Simulation summary

Within diffusion Monte Carlo on cohesion (with LDA's fixed nodes), NaMgSb [P4/nmm] is found to have a cohesive energy E_coh from diffusion quantum Monte Carlo of 2.37 eV per atom.
Na3BeH5 [I4/mcm] was studied in diffusion Monte Carlo on cohesion (with LDA's fixed nodes), where its cohesive energy E_coh from diffusion quantum Monte Carlo equals 2.36 eV per atom.
Within diffusion Monte Carlo on cohesion (with LDA's fixed nodes), Ca5P8 [C2/m] is found to have a cohesive energy E_coh from diffusion quantum Monte Carlo of 3.78 eV per atom.
Within diffusion Monte Carlo on cohesion (with LDA's fixed nodes), lithium beryllium silicate [Pc] is found to have a cohesive energy E_coh from diffusion quantum Monte Carlo of 5.69 eV per atom.